compound & symmetry & functional & remark & formation enthalpy [eV/atom] & experiment \\
\hline
TiPdIn & P63/mmc & r²SCAN & - & -0.50 & - \\
Cu3GeO4 & No. 31 & MACE-MPA-0 (machine-learned potential) & - & -0.96 & - \\
Sc2Pd9Te & No. 123 & SOGGA11 & doubtful: it includes the strain energy of another functional's geometry & -0.65 & - \\
Bf-titanium monoboride & - & r²SCAN & - & -0.90 & TiB (Pnma): formation enthalpy -160 kJ/mol, or -0.829 eV/atom (298 K) \\
Ti2NbIn & No. 225 & MS-PBEl & doubtful: it includes the strain energy of another functional's geometry & -0.15 & - \\
NbWS3Se & No. 11 & r2SCAN+D3(BJ) & - & -1.05 & - \\
Hg3Zn2Te5 & Imm2 & r²SCAN & - & -0.34 & - \\
Ag5AuSn2 & No. 38 & SG4 & doubtful: it includes the strain energy of another functional's geometry & -0.02 & - \\